Computed values

complex of one oxygen vacancy and 2 hydrogen atoms near the a-HfO2/a-InGaZn4O7 interface, distance from interface 2 into the amorphous InGaZn4O7: 0.9 Å / HISS (remark: one site in one model; a metastable level in HSE06; the glass itself may hold the carrier; a nearby site is lower; a lower state of another sort isn't counted; the same calculation in HSE06 missed its lab check) / transition level above valence band of amorphous InGaZn4O7 (+1/0): 2.89 eV
an O vacancy near the interface of amorphous Al2O3 on amorphous InGaZn4O7, 0.7 Å into the amorphous Al2O3 from interface 1, at a site bonded to 2 Al + 1 Zn / HSE06 hybrid DFT (remark: one site in one model; one charge is only metastable; includes a wider rearrangement of the stack; not converged with the cell's size; a lower structure may be missing; this method missed its lab check) / transition level above valence band of amorphous InGaZn4O7 (+2/+1): 3.93 eV / transition level below conduction band of amorphous InGaZn4O7 (+2/+1): -1.46 eV / transition level above valence band of amorphous Al2O3 (+2/+1): 3.83 eV / transition level below conduction band of amorphous Al2O3 (+2/+1): 1.61 eV / transition level above valence band of amorphous InGaZn4O7 (+2/0): 3.21 eV / transition level below conduction band of amorphous InGaZn4O7 (+2/0): -0.73 eV